Simulation summary

At the DFT-PBEsol level, rhombohedral Cd2HfO6Sn [R3] (+3% (0001) biaxial strain, out-of-plane dimension fixed) shows a static dielectric constant of 27. At the DFT-PBEsol level, orthorhombic CsNaS2 [Imm2] shows a static dielectric constant of 5. According to DFT-PBEsol, monoclinic CdMgSe3TeZn2 [Cm] ([010], [001] shear strain component = +2.25%) (remark: doubtful) has a static dielectric constant of 10. According to DFT-r2SCAN, tetragonal CsFH2Mg [P4/mmm] has a static dielectric constant of 12. At the DFT-r2SCAN level, 27R-SiC [R3m] (+2% uniaxial strain along [0001], other dimensions held) shows a static dielectric constant of 10. In experiments on unstrained SiC (phase not stated), the static permittivity is 10.1 (298 K). At the DFT-PBEsol level, tetragonal O4SiTi [I41/a] shows a static dielectric constant of 22. In experiments on Ti0.5Si0.5O2 (alloy), the static permittivity is 23 (sol-gel film calcined at 600 C, 0.5 kHz to 13 MHz, approximate). At the DFT-PBEsol level, monoclinic GeO8Sc4 [C2/m] shows a static dielectric constant of 16. At the DFT-PBEsol level, orthorhombic BaS3 [Aea2] (+2.4% strain along [010], no Poisson relaxation) (remark: doubtful) shows a static dielectric constant of 10.